DFT results

Formula  Symmetry  Case  Theory  Result
DyBi₂O₄I  P4/mmm  at 300 K  r2SCAN  phonon thermal conductivity (κ_ph) 5.6 W/m·K; lattice contribution to thermal conductivity in the isotopically pure limit 5.6 W/m·K; lattice thermal conductivity at a grain size of 100 nm 4.2 W/m·K; lattice thermal diffusivity α_L 2.9 mm²/s; volumetric heat capacity at constant volume 1.94 MJ/(m³ K); heat-capacity-weighted anharmonic linewidth-to-frequency ratio in percent 3.0
KAlBr₄ (potassium tetrabromoaluminate)  Pnna  at 300 K  r2SCAN+rVV10  κ_L,a 0.40 W/m·K; b-direction phonon thermal conductivity k_ph 0.41 W/m·K; c-axis phonon thermal conductivity k_ph 0.28 W/m·K
Ba3CaPdO6  R-3c  at 600 K  r2SCAN  phonon thermal conductivity (κ_ph) 2.7 W/m·K; lattice contribution to thermal conductivity in the isotopically pure limit 2.7 W/m·K; lattice thermal conductivity at a grain size of 100 nm 2.2 W/m·K; lattice thermal diffusivity α_L 1.1 mm²/s; volumetric heat capacity at constant volume 2.46 MJ/(m³ K); heat-capacity-weighted anharmonic linewidth-to-frequency ratio in percent 3.5
FeB2  Pnma  at 300 K  r2SCAN  κ_L,a 51 W/m·K; b-direction phonon thermal conductivity k_ph 57 W/m·K; c-axis phonon thermal conductivity k_ph 52 W/m·K
Sr₄BiPO  I4mm  at 300 K  r2SCAN+rVV10  phonon thermal conductivity (κ_ph) 1.5 W/m·K; lattice contribution to thermal conductivity in the isotopically pure limit 1.5 W/m·K; lattice thermal conductivity at a grain size of 100 nm 1.1 W/m·K; lattice thermal diffusivity α_L 1.1 mm²/s; volumetric heat capacity at constant volume 1.35 MJ/(m³ K); heat-capacity-weighted anharmonic linewidth-to-frequency ratio in percent 4.4
CuCoSnS₄  Imma  at 300 K  r2SCAN  κ_L,a 7.8 W/m·K; b-direction phonon thermal conductivity k_ph 7.4 W/m·K; c-axis phonon thermal conductivity k_ph 7.2 W/m·K
half-Heusler TmNiBi  -  at 300 K  r2SCAN  phonon thermal conductivity (κ_ph) 13 W/m·K; lattice contribution to thermal conductivity in the isotopically pure limit 13 W/m·K; lattice thermal conductivity at a grain size of 100 nm 7.7 W/m·K; lattice thermal diffusivity α_L 6.8 mm²/s; volumetric heat capacity at constant volume 1.86 MJ/(m³ K); heat-capacity-weighted anharmonic linewidth-to-frequency ratio in percent 0.74
CuMn2CrO6  P1  at 300 K  r2SCAN+U  κ_L,a 13 W/m·K; b-direction phonon thermal conductivity k_ph 13 W/m·K; c-axis phonon thermal conductivity k_ph 13 W/m·K